trigonal ordered VS$_{1.5}$Se$_{0.5}$ in P3m1, on the lattice of Cr2S3Se
functional: PBEsol+DMFT
long-time d-shell moment in the paramagnet (maximum over sites): 0.422 μB
maximum short-time (τ = 0) d-shell moment: 1.819 μB
quasi-particle mass in units of the bare band mass: 1.386

tetragonal SrNi$_{2}$SiGe in I4mm
functional: PBEsol+DMFT
long-time d-shell moment in the paramagnet (maximum over sites): 0.065 μB
maximum short-time (τ = 0) d-shell moment: 0.975 μB
quasi-particle mass in units of the bare band mass: 1.182

monoclinic Mn$_{2}$TaS$_{4}$ in C2/m
functional: PBEsol+DMFT
long-time d-shell moment in the paramagnet (maximum over sites): 3.016 μB
maximum short-time (τ = 0) d-shell moment: 3.320 μB

trigonal RbCuInF6 in No. 149
functional: PBEsol+DMFT
long-time d-shell moment in the paramagnet (maximum over sites): 0.961 μB
maximum short-time (τ = 0) d-shell moment: 0.981 μB

monoclinic NaMnO$_{2}$ in P2/c, +0.75% uniaxial strain along [001]
functional: PBEsol+DMFT
long-time d-shell moment in the paramagnet (maximum over sites): 3.889 μB
maximum short-time (τ = 0) d-shell moment: 3.969 μB

Ta5Mn in Cmmm, -4.5% biaxial strain in the (001) plane
functional: PBEsol+DMFT
long-time d-shell moment in the paramagnet (maximum over sites): 0.352 μB
maximum short-time (τ = 0) d-shell moment: 1.966 μB
quasi-particle mass in units of the bare band mass: 1.107

orthorhombic MnPd$_{5}$ in Cmmm
functional: PBEsol+DMFT
long-time d-shell moment in the paramagnet (maximum over sites): 4.094 μB
maximum short-time (τ = 0) d-shell moment: 4.174 μB

tetragonal Ru$_{2}$Ni$_{9}$As in P4/mmm
functional: PBEsol+DMFT
long-time d-shell moment in the paramagnet (maximum over sites): 0.477 μB
maximum short-time (τ = 0) d-shell moment: 1.583 μB
quasi-particle mass in units of the bare band mass: 1.631

211 MAX phase Nb$_{2}$AlC
functional: PBEsol+DMFT
long-time d-shell moment in the paramagnet (maximum over sites): 0.053 μB
maximum short-time (τ = 0) d-shell moment: 1.696 μB
quasi-particle mass in units of the bare band mass: 1.077

tetragonal YNbSe$_{4}$ in I4$_{1}$/a, at 2 GPa
functional: PBEsol+DMFT
long-time d-shell moment in the paramagnet (maximum over sites): 0.000 μB
maximum short-time (τ = 0) d-shell moment: 1.666 μB

orthorhombic MnCu$_{2}$B$_{4}$ in Immm
functional: PBEsol+DMFT
long-time d-shell moment in the paramagnet (maximum over sites): 1.585 μB
maximum short-time (τ = 0) d-shell moment: 2.353 μB

cubic SrNbO$_{3}$
functional: PBEsol+DMFT
long-time d-shell moment in the paramagnet (maximum over sites): 0.144 μB
maximum short-time (τ = 0) d-shell moment: 1.492 μB
quasi-particle mass in units of the bare band mass: 1.216

cubic Ta$_{3}$TiMn$_{8}$W$_{4}$ in Pm$\bar{3}$m
functional: PBEsol+DMFT
long-time d-shell moment in the paramagnet (maximum over sites): 0.281 μB
maximum short-time (τ = 0) d-shell moment: 1.805 μB
quasi-particle mass in units of the bare band mass: 1.243

cubic HfMn$_{4}$Zn in F$\bar{4}$3m
functional: PBEsol+DMFT
long-time d-shell moment in the paramagnet (maximum over sites): 0.739 μB
maximum short-time (τ = 0) d-shell moment: 2.165 μB
quasi-particle mass in units of the bare band mass: 1.875

tetragonal MgMnSi in P4/nmm, +2.4% uniaxial strain along [001]
functional: PBEsol+DMFT
long-time d-shell moment in the paramagnet (maximum over sites): 1.801 μB
maximum short-time (τ = 0) d-shell moment: 2.511 μB

orthorhombic W$_{5}$Co in Cmmm, -2.25% uniaxial strain along [100]
functional: PBEsol+DMFT
long-time d-shell moment in the paramagnet (maximum over sites): 1.009 μB
maximum short-time (τ = 0) d-shell moment: 1.662 μB
quasi-particle mass in units of the bare band mass: 2.045

tetragonal MnNi$_{7}$ in I4/mmm
functional: PBEsol+DMFT
long-time d-shell moment in the paramagnet (maximum over sites): 3.394 μB
maximum short-time (τ = 0) d-shell moment: 3.587 μB

triclinic CaMn$_{2}$NbO$_{6}$ in P1
functional: PBEsol+DMFT
long-time d-shell moment in the paramagnet (maximum over sites): 4.815 μB
maximum short-time (τ = 0) d-shell moment: 4.834 μB

orthorhombic Mn$_{4}$CoGe in Cmmm
functional: PBEsol+DMFT
long-time d-shell moment in the paramagnet (maximum over sites): 1.397 μB
maximum short-time (τ = 0) d-shell moment: 2.409 μB
quasi-particle mass in units of the bare band mass: 2.525

Au3CoIn2 in P3m1
functional: PBEsol+DMFT
long-time d-shell moment in the paramagnet (maximum over sites): 1.171 μB
maximum short-time (τ = 0) d-shell moment: 1.699 μB
quasi-particle mass in units of the bare band mass: 2.995

VRu8 in I4/mmm
functional: PBEsol+DMFT
long-time d-shell moment in the paramagnet (maximum over sites): 0.241 μB
maximum short-time (τ = 0) d-shell moment: 1.837 μB
quasi-particle mass in units of the bare band mass: 1.232

Ru4Cu in I4/m, +3.6% shear strain between [100] and [001]
functional: PBEsol+DMFT
long-time d-shell moment in the paramagnet (maximum over sites): 0.212 μB
maximum short-time (τ = 0) d-shell moment: 1.603 μB
quasi-particle mass in units of the bare band mass: 1.268

cubic Nb$_{6}$AlSnC$_{2}$ in Fm$\bar{3}$m
functional: PBEsol+DMFT
long-time d-shell moment in the paramagnet (maximum over sites): 0.238 μB
maximum short-time (τ = 0) d-shell moment: 1.732 μB
quasi-particle mass in units of the bare band mass: 1.154

hexagonal Mn$_{2}$Ni$_{3}$Ge in P6$_{3}$/mmc
functional: PBEsol+DMFT
long-time d-shell moment in the paramagnet (maximum over sites): 3.701 μB
maximum short-time (τ = 0) d-shell moment: 3.828 μB